First-principles data

Calculations on the In$_{\mathrm{Ga}}$-S$_{\mathrm{O}}$ complex in β-Ga$_{2}$O$_{3}$ (charge +1, spin 1/2, on the O site with 3 Ga at a mean 1.91 Å and the Ga site with 6 O at a mean 2.00 Å, about C1 symmetry, nucleus: Ga with 3 O at 1.81 to 1.83 Å and 1 S at 2.23 Å, 2.23 Å from the atom with the most spin) with HSE06 (remark: this charge is never the stable one; the isotropic part lacks core polarization) yield a smallest-magnitude principal value of the ⁶⁹Ga hyperfine tensor of -36.3 MHz, a middle principal value of A(⁶⁹Ga) by magnitude of -38.3 MHz and a largest-magnitude principal value of the ⁶⁹Ga hyperfine tensor of -41.5 MHz.
Calculations on cation-codoped polar orthorhombic ZrO$_{2}$ containing Sr (3.12% of cation sites) and Nb (6.25% of cation sites) (σ = 0, single SQS configuration, Zr$_{29}$Nb$_{2}$SrO$_{64}$) with r²SCAN+rVV10 yield a mass density of 6.010 g/cm^3 and an effective phonon frequency of the polar modes of 298 cm-1.
With PBEsol, we obtain for Mg at the coincidence interface of Ru(0001) with Ti-terminated TiN(111) (one solute atom per 1.01 nm², matched at 16:13 surface cells, rotated by 13.9°, TiN strained by 0.3% and 0.3%) (remark: the same calculation in r2SCAN missed its lab check; an idealized interface, with no sites tried inside the TiN; the conductor would break within itself first) an effect of solute on work of separation, per solute atom, Rice-Wang (positive = cohesion-enhancing, negative = embrittling), Ru-side fracture surface carrying the solute of -1.53 eV.
With r2SCAN, we obtain for the C$_{\mathrm{Si}}$-C$_{\mathrm{Si}}$ complex in beta-Si$_{3}$N$_{4}$ (spin magnetic moments of 1 and 0 μB in charge states +1 and 0, respectively, metastable in charge state 0) (remark: the pair isn't bound at some charges; from an extrapolated curve; such barriers missed their lab check, and real ones can be far lower) a height of the crossing point above the initial-state minimum in the configuration coordinate diagram, hole capture at q = 0 of 0.00 eV and a Marcus activation energy for hole capture by the defect in charge state 0 of 0.01 eV.
Calculations on Si on Hf's site (2.9 Å into the monoclinic HfO2(001) from the electrode's outer plane; nearest its centre are Si at 0.0 Å, O at 1.6 Å and O at 1.6 Å) in a stack of Ti$_{3}$AlC(001)/m-HfO$_{2}$(001)/Ti$_{3}$AlC(001) MIM structure with PBEsol on r²SCAN geometries (remark: atoms' shifts narrowly missed their lab check; one small model of the interface; the stack's own moments are left out) yield a defect-induced chemical shift of the oxygen 1s binding energy (initial state, one atom, lower-valued of 2 environments at 1.6 Å from the defect centre) of 0.43 eV, a defect-induced ΔE$_{B}$(O 1s) (initial state, averaged over 2 atoms 1.6 Å from the defect center, higher of 2 distinct values there) of 0.54 eV, an initial-state shift in the 1s binding energy of one oxygen atom caused by the defect centered 1.7 Å away of 0.60 eV, an initial-state shift in the 1s binding energy of one oxygen atom caused by the defect centered 3.0 Å away of -0.60 eV, an initial-state shift in the 4f binding energy of one hafnium atom caused by the defect centered 3.0 Å away of 0.35 eV and a defect-induced chemical shift of the oxygen 1s binding energy (initial state, one atom, lower-valued of 2 environments at 3.2 Å from the defect centre) of -0.45 eV.
Calculations on the ligand transfer O* + POCl3 → O-POCl2* + Cl*, which hands Cl to a top Mg atom (originally bonded to 5 O) on bare (100) facet of MgO (simulation cell with a 1.41 nm² cross-section parallel to the surface) with r²SCAN+rVV10 (remark: a surface atom is also pulled from its site) yield a ZPE contribution to the adsorption energy of the unreacted adsorbed state of 0.02 eV.
With ωB97X-D3(BJ), we obtain for the gas-phase insertion SiF4 + GeH2 → GeH2FSiF3 a ΔS$_{rxn}$ at 298 K and 1 bar of -127.0 J/(mol K) and a ΔZPVE from reactants to products of 12.3 kJ mol⁻¹.
Calculations on the reaction Ni(dmap)2(g) → Ni(s) + Hdmap(g) + CH3N(CH3)CH2C(CH3)O(g) (Hdmap: 1-dimethylamino-2-propanol, dmap: 1-dimethylamino-2-propoxide) with optB88-vdW//rev-vdW-DF2 (remark: this method missed its lab check, putting depositions too far uphill) yield a reaction energy (electronic) of 0.27 eV, a free energy change of the reaction at 200 °C, 1 bar of each gas of -0.99 eV, a free energy change of the reaction at 300 °C, 1 bar of each gas of -1.24 eV and a free energy change of the reaction at 400 °C, 1 bar of each gas of -1.48 eV.